Simulation summary

Calculations on perovskite BaZrS3 [Pnma] with PBEsol yield a volume of 24 Å^3/atom.
Calculations on MoWGeSi₃ [Amm2] with PBEsol yield a volume of 14 Å^3/atom.